Formula; Symmetry; System; Functional; Remark; Result
tetragonal hafnium(IV) silicate (HfSiO4); I41/amd, No. 141; boron–fluorine complex (B_Si–F_O), charge +1, spin 1/2, about Cs symmetry, nucleus: O with 1 Si at 1.63 Å and 2 Hf at 2.09 to 2.34 Å, 2.85 Å from the atom with the most spin, mean of 2 alike; DD-PBE0 on HSE06 geometries; the sign means little, as η is near 1; quadrupolar coupling constant χ of oxygen-17 2.80 MHz
monoclinic zirconium(IV) oxide; -; nickel replacing zirconium (Ni_Zr), charge +1, spin 1/2, about C1 symmetry, nucleus: O with 1 Ni at 1.85 Å and 2 Zr at 2.10 to 2.17 Å, 2.56 Å from the atom with the most spin; r2SCAN on HSE06 geometries; a lower, rearranged state exists; "quadrupolar coupling constant χ of oxygen-17 -7.41 MHz; spin density integrated over the atom's Voronoi cell 0.045 electrons"
m-hafnium(IV) oxide; -; fluorine–titanium complex (F_O–Ti_Hf), charge -1, spin 1, on the O site with 3 Hf at a mean 2.08 Å, about C1 symmetry, nucleus: O with 2 Hf at 1.98 to 2.06 Å and 1 Ti at 2.13 Å, 2.13 Å from the atom with the most spin; DD-PBE0 on HSE06 geometries; the sign means little, as η is near 1; quadrupolar coupling constant χ of oxygen-17 0.39 MHz